{"formula": "hexagonal Ni3 Ta1", "sg": "P63/mmc, No. 194", "xc": "LDA", "remark": "doubtful: it includes the strain energy of another functional's geometry", "formation energy from the elements [eV per atom]": -0.37}